DFT results

Formula & Theory & Remark & Result \\
\hline
I-4 Hg2GeSe4 (001)/R-3m Ba3As2O8 (01-15) & r2SCAN+rVV10 & - & work of separation W_sep 0.44 J m⁻²; closest atomic contact across the interface 2.38 angstrom; interface dipole potential step ΔV 0.26 eV \\
Fm-3m HfN (100)/P-6m2 GaSe (0001) & r2SCAN+rVV10 & this method failed a lab check: work of separation & work of separation W_sep 1.10 J m⁻² \\